Simulation summary

trigonal Au3Cu5Sn8 [P3m1, No. 156], neutral Cu vacancy (site 4 of 5), 48-atom cell, from the pure elements / SevenNet-0 (machine-learned potential) / formation energy 0.24 eV
(10-10)-oriented hexagonal Hf2Mo3N6Zr surface [P-62m, No. 189], 4.4 Å film / vdW-DF-C09 / WF 3.69 eV
AgCo2F8Ni, (010) slab, about 10 Å thick (on the ordered crystal's own axes), with Br for the outermost F / DFT-PBEsol / calculated VBM–CBM gap 0.00 eV
Nb2WCrC2 [P4mm], (110) surface, 8.9 Å film / BLYP (remark: doubtful: it includes the strain energy of another functional's geometry) / surface energy per unit area 1.74 J/m²
MgBeSi2As2P2 [C2] / PET-OMAD-S (machine-learned potential) / polycrystalline transverse sound velocity 3.537 km/s / elastic Debye temperature θ_D 434.1 K
(10-10)-oriented rhombohedral CoPd2Sc4Zn surface [R-3m, No. 166], 6.6 Å film / DFT-r2SCAN / electronic density of states near the Fermi level (within about 0.2 eV) 0.774 states/eV per atom
(110)-oriented tetragonal Cu2Nb surface [I4/mmm, No. 139], 9.6 Å film / r²SCAN+SOC (remark: doubtful: it includes the strain energy of another functional's geometry) / surface energy per unit area 2.04 J/m²
A15 Mo3Ge [Pm-3n] / DFT-PBEsol / electronic density of states near the Fermi level (within about 0.4 eV) 0.508 states/eV per atom
YTl2InBr6 [R3], Pb substituting for In, 1 in 4 / BEEF-vdW / total spin magnetic moment of the cell 1 μ_B / largest single-site spin moment (m_max) 0.276 μ_B
(11-20)-oriented rhombohedral CoNiSn4 surface [R-3m, No. 166], 6.5 Å film / DFT-PBEsol / WF 4.46 eV
Ta5Mo [C2/m] / DFT-PBEsol / mean atomic volume 17.2 Å3/atom
monoclinic Al3GaIn4P8 [Pm, No. 6], neutral Al vacancy (site 1 of 3), 32-atom cell, from the pure elements / MACE-MPA-0 (machine-learned potential) / formation energy 3.38 eV
(110)-oriented tetragonal FePtSc2 surface [P4/mmm, No. 123], 4.5 Å film / r²SCAN+rVV10 / electronic density of states near the Fermi level (within about 0.2 eV) 0.795 states/eV per atom
tetragonal GeNiPd [P4/nmm, No. 129], As dopant on a Ge site, 1 in 8 / SevenNet-l3i5 (machine-learned potential) / ΔE_sub 0.19 eV
tetragonal Co2SnU2 [P4/mbm, No. 127] / DFT-r2SCAN (remark: doubtful) / electronic density of states near the Fermi level (within about 0.2 eV) 1.222 states/eV per atom / spin polarization near the Fermi level 44.18 % / largest single-site spin moment (m_max) 1.756 μ_B
tetragonal Cu2Si4TiZr [P4mm, No. 99], neutral Zr vacancy, 32-atom cell / MS0 / electronic density of states near the Fermi level (within about 0.4 eV) 0.383 states/eV per atom
(010)-oriented orthorhombic FeNbP surface [Pnma, No. 62], 5.3 Å film / DFT-PBEsol / ⟨d_NN⟩ 2.311 Å / film thickness t from the outermost nuclear positions 3.740 Å / closest atom–atom distance 2.166 Å
tetragonal AlCaGa2Mg [I-4m2, No. 119] / r²SCAN+rVV10 / heat of formation -0.42 eV/atom
(100)-oriented tetragonal Cu4Ni4Pd surface [I4/mmm, No. 139], 7.6 Å film / DFT-PBEsol / electronic density of states near the Fermi level (within about 0.2 eV) 1.153 states/eV per atom / spin polarization near the Fermi level -67.82 % / largest single-site spin moment (m_max) 0.666 μ_B
orthorhombic HfO8Ti2W [C222, No. 21], neutral Ti vacancy, 36-atom cell, from the pure elements / DFT-r2SCAN / formation energy 3.00 eV
monoclinic Hg3S4Te4Zn5 [Pm, No. 6] / DFT (LDA) / calculated occupied-unoccupied gap 0.000 eV
(100)-oriented orthorhombic CGeY3 surface [Cmcm, No. 63], 7.4 Å film / DFT-PBEsol (remark: doubtful: the cells may differ in a second way, such as a distortion that only some of them made, so their differences needn't come from the stated change) / surface energy per unit area 1.31 J/m²
tetragonal B2CS [I-42d, No. 122] / HSEsol / calculated VBM–CBM gap 2.13 eV
(110)-oriented orthorhombic CuScSrTe3 surface [Cmcm, No. 63], 4.0 Å film / DFT-HSE06 / calculated minimum direct energy gap 1.681 eV